{"formula": "Bi6Ba5O18", "sg": "R3m, #160", "xc": "r2SCAN, from the optical spectrum", "Drude plasma frequency [eV]": 2.48}
{"formula": "CoSiSe", "sg": "P21/c", "xc": "r2SCAN+rVV10", "magnetic moment per atom [Bohr magnetons per atom]": 0.00}
{"formula": "Hf3TaAl2C2", "sg": "P3m1", "xc": "r2SCAN", "atomic volume [Å^3/atom]": 15.9}
{"formula": "Ti5O4N3", "sg": "C2/m, #12", "xc": "r2SCAN", "bulk modulus K [GPa]": 217}
{"formula": "PrNi2AlSi2", "sg": "Cmmm", "xc": "r2SCAN", "atomic volume [Å^3/atom]": 15.2}
{"formula": "chalcopyrite InLiS2", "xc": "r2SCAN", "bulk modulus K [GPa]": 40}
{"formula": "Zr5TiN6", "sg": "C2/m", "case": "no spin", "xc": "r2SCAN", "formation energy from the elements [eV atom⁻¹]": -1.91}
{"formula": "HfNH", "sg": "R-3m, #166", "xc": "the Bethe-Salpeter equation for an X-ray absorption spectrum (on r2SCAN's bands)", "N K-edge XANES first-peak cross section (BSE) [Mb]": 2.07}
{"formula": "La4Ge3", "sg": "I-43d, #220", "case": "(321) facet", "xc": "r2SCAN", "surface energy σ [J/m2]": 0.99}
{"formula": "Ir3Ge2Te", "sg": "P21/c, #14", "xc": "r2SCAN+rVV10", "crystal density [g cm⁻³]": 13.88, "formation energy ΔE_cp relative to the most competing phases [meV/atom]": 97, "crystal binding energy relative to isolated atoms [eV atom⁻¹]": 5.77, "D(E_F) [per eV per atom]": 0.27}
{"formula": "Ru2NbTi", "sg": "Fm-3m, #225", "xc": "r2SCAN", "atomic volume [Å^3/atom]": 15.1}
{"formula": "Fe4YCsAs4", "sg": "P4/mmm, #123", "xc": "r2SCAN", "bulk modulus K [GPa]": 53}
{"formula": "V4CdO11", "sg": "Cmcm, #63", "case": "(010) facet", "xc": "r2SCAN", "surface energy σ [J/m2]": 0.28}
{"formula": "GeSeS", "sg": "I212121, #24", "xc": "r2SCAN with the gap of HSE06, with independent particles", "k_film(193 nm)": 1.99, "thin-film refractive index (n) at λ = 193 nm": 2.17}
{"formula": "orthorhombic GeSe", "xc": "r2SCAN+D4", "G-modulus [GPa]": 20, "E [GPa]": 47}
{"formula": "YScO4", "sg": "Cm, #8", "xc": "the Bethe-Salpeter equation (on r2SCAN's bands)", "E_b^BSE (lowest singlet exciton) [eV]": 1.253, "E(S_1) − E(T_1) [meV]": 960.1, "f_osc (first bright exciton, optimal polarization) [per nm³]": 0.7, "total oscillator strength per unit volume of the lowest-energy bright exciton [per nm³]": 0.23, "energy of the first non-dark singlet exciton relative to the lowest singlet [meV]": 0.000, "E(first bright exciton) − E(S_1) [meV]": 0.000}